formula	system	theory	remark	core-level Ga 2p binding-energy shift (relative to its element's mean in the defect-free film) [eV]
melt-quenched amorphous InGaZnO4 (quench rate 270 K/ps)	Ga atom (with a share of the trapped electrons; neighbours O at 1.90, 1.95 and 1.95 Å; nearest metal In at 2.92 Å; 1.5 Å from the defect) at an O vacancy (charge 0; the missing O was bonded to 1 In, 1 Ga and 2 Zn; nearest metals Ga at 1.5 Å, In at 1.9 Å, Zn at 2.2 Å, Zn at 2.5 Å and In at 3.5 Å)	LAK ΔSCF on r2SCAN geometries	not checked against measurements; a learned potential made the glass	-0.27